{"formula": "gaseous Al(SiH3)Cl2", "case": "name: dichloro(silyl)aluminium", "xc": "binary-encounter-Bethe (BEB) theory on G0W0 levels//ωB97X-D3(BJ)", "remark": "not checked against measurements", "total electron-impact ionization cross section at 100 eV [Å²]": 13.2, "total electron-impact ionization cross section at 200 eV [Å²]": 9.88, "total electron-impact ionization cross section at 500 eV [Å²]": 5.51, "total electron-impact ionization cross section at 1000 eV [Å²]": 3.27}
{"formula": "gaseous ReO2Cl3", "case": "name: trichlorodioxorhenium", "xc": "binary-encounter-Bethe (BEB) theory on G0W0 levels//ωB97X-D3(BJ)", "remark": "not checked against measurements", "total electron-impact ionization cross section at 100 eV [Å²]": 16.7, "total electron-impact ionization cross section at 200 eV [Å²]": 13.5, "total electron-impact ionization cross section at 500 eV [Å²]": 8.02, "total electron-impact ionization cross section at 1000 eV [Å²]": 4.89}
{"formula": "gaseous tBuF", "case": "name: tert-butyl fluoride", "xc": "binary-encounter-Bethe (BEB) theory on G0W0 levels//ωB97X-D3(BJ)", "remark": "not checked against measurements", "total electron-impact ionization cross section at 100 eV [Å²]": 12.0, "total electron-impact ionization cross section at 200 eV [Å²]": 9.85, "total electron-impact ionization cross section at 500 eV [Å²]": 5.93, "total electron-impact ionization cross section at 1000 eV [Å²]": 3.63}
{"formula": "gaseous Ti(O)H2", "case": "name: dihydridooxotitanium", "xc": "binary-encounter-Bethe (BEB) theory on G0W0 levels//ωB97X-D3(BJ)", "remark": "not checked against measurements", "total electron-impact ionization cross section at 100 eV [Å²]": 6.36, "total electron-impact ionization cross section at 200 eV [Å²]": 5.21, "total electron-impact ionization cross section at 500 eV [Å²]": 3.17, "total electron-impact ionization cross section at 1000 eV [Å²]": 1.95}
{"formula": "gaseous MgCl(OH)", "case": "name: chloro(hydroxo)magnesium", "xc": "binary-encounter-Bethe (BEB) theory on G0W0 levels//ωB97X-D3(BJ)", "remark": "not checked against measurements", "total electron-impact ionization cross section at 100 eV [Å²]": 7.88, "total electron-impact ionization cross section at 200 eV [Å²]": 6.14, "total electron-impact ionization cross section at 500 eV [Å²]": 3.56, "total electron-impact ionization cross section at 1000 eV [Å²]": 2.15}
{"formula": "gaseous GeF2Cl", "case": "name: chlorodifluorogermyl radical", "xc": "binary-encounter-Bethe (BEB) theory on G0W0 levels//ωB97X-D3(BJ)", "remark": "not checked against measurements", "total electron-impact ionization cross section at 100 eV [Å²]": 8.17, "total electron-impact ionization cross section at 200 eV [Å²]": 6.86, "total electron-impact ionization cross section at 500 eV [Å²]": 4.23, "total electron-impact ionization cross section at 1000 eV [Å²]": 2.62}
{"formula": "gaseous HfOI2", "case": "name: diiodooxohafnium", "xc": "binary-encounter-Bethe (BEB) theory on G0W0 levels//ωB97X-D3(BJ)", "remark": "not checked against measurements", "total electron-impact ionization cross section at 100 eV [Å²]": 15.3, "total electron-impact ionization cross section at 200 eV [Å²]": 11.6, "total electron-impact ionization cross section at 500 eV [Å²]": 6.58, "total electron-impact ionization cross section at 1000 eV [Å²]": 3.93}
{"formula": "gaseous CrO2(OiPr)2", "case": "name: diisopropoxodioxochromium", "xc": "binary-encounter-Bethe (BEB) theory on Hartree-Fock orbitals with an ωB97M-V threshold", "remark": "not checked against measurements; its ionization threshold is unsure", "total electron-impact ionization cross section at 100 eV [Å²]": 22.4, "total electron-impact ionization cross section at 200 eV [Å²]": 18.9, "total electron-impact ionization cross section at 500 eV [Å²]": 11.6, "total electron-impact ionization cross section at 1000 eV [Å²]": 7.20}